Calculated properties

formula & system & theory & remark & adsorption energy (negative if bound) [eV] \\
\hline
MoCl$_{5}$ on the clean, siloxane-closed (0001) surface of α-quartz SiO$_{2}$ & molecular adsorption, coverage 0.70 nm⁻² & RPBE-D3//r2SCAN+rVV10 & not checked against measurements & -0.46 \\